According to r2SCAN, one I atom captured by the Sc monovacancy in Al₃Sc (scandium trialuminide) (Pm-3m) (remark: not checked against measurements; the small cell strains the interstitial, raising its energy) has a common logarithm of the vacancy content per matrix atom that puts half of the I in I–vacancy complexes at 100 °C of -34.0, a common logarithm of the vacancy content per matrix atom that puts half of the I in I–vacancy complexes at 400 °C of -19.3 and a common logarithm of the vacancy content per matrix atom that puts half of the I in I–vacancy complexes at 800 °C of -12.5.